## Ga$_6$AgSr (P4/mmm), (101)-oriented surface, Sr-terminated, with Ga beneath
DFT-r2SCAN results
work function: 2.82 eV

## rocksalt lead selenide, (210)-oriented surface, PbSe-terminated, with PbSe beneath, from the bulk band edges
DFT-HSE06 results
ionization energy: 4.59 eV